Calculated properties

1. GaN with 33.3% cation-site Sc doping in the layered-hexagonal (h-BN-type) phase, layers held planar, Ga32Sc16N48 SQS supercell, one configuration, coherent with wurtzite (0001) at +2% biaxial strain: r²SCAN+rVV10 (remark: not checked against measurements) unit-cell dimension a 3.365 Å, c lattice parameter 4.689 Å
2. wurtzite-type AlN with lithium substituted on 8.33% and tantalum on 8.33% of the cation sites, zero external stress, random alloy modelled by one Al40Li4Ta4N48 SQS: PBEsol (remark: not checked against measurements) unit-cell dimension a 3.173 Å, c lattice parameter 4.947 Å
3. polar orthorhombic (Pca21) Hf0.5Zr0.5O2 with Ba on 6.25% of the cation sites and compensating vacancies on 3.12% of the O sites, (001) film, biaxial strain ε = +2%, one quasi-random cation arrangement in a Hf15Zr15Ba2O62 cell: r²SCAN+rVV10 (remark: not checked against measurements) unit-cell dimension a 5.403 Å, b-axis lattice parameter 5.136 Å, c lattice parameter 5.065 Å
4. perovskite SrTiO3 with 1 Hf for Ti in 4 formula units, (111) film at 0% biaxial strain, space group P1, pseudocubic axes a ≤ b ≤ c: LDA (remark: not checked against measurements; for one orientation of the dopants) length of lattice vector a 3.887 Å, unit cell parameter b 3.893 Å, unit cell parameter c 3.933 Å, V per formula unit 59.51 Å³, mean bridging-anion bond angle between neighbouring octahedra 166.2 degrees, maximum angular distortion of the unit cell from 90° 0.4 degrees
5. wurtzite-type AlN with zinc substituted on 4.17% and tantalum on 2.08% of the cation sites, zero external stress, random alloy modelled by one Al45Zn2TaN48 SQS: r2SCAN (remark: not checked against measurements) unit-cell dimension a 3.122 Å, c lattice parameter 4.997 Å
6. AlN with 12.5% cation-site Sc doping in the layered-hexagonal (h-BN-type) phase, layers held planar, zero external stress, random alloy modelled by one Al42Sc6N48 SQS: r2SCAN unit-cell dimension a 3.348 Å, c lattice parameter 4.190 Å
7. layered hexagonal (held flat) AlN with Gd on 8.33% of the cation sites, clamped to the wurtzite phase's (0001) plane at +3% biaxial strain, one quasi-random Al44Gd4N48 cell: PBEsol (remark: not checked against measurements) unit-cell dimension a 3.271 Å, c lattice parameter 4.382 Å
8. wurtzite-type AlN with zinc substituted on 16.7% and silicon on 16.7% of the cation sites, (0001) film, biaxial strain ε = -2%, one quasi-random cation arrangement in an Al32Zn8Si8N48 cell: LDA (remark: not checked against measurements) unit-cell dimension a 3.018 Å, c lattice parameter 5.024 Å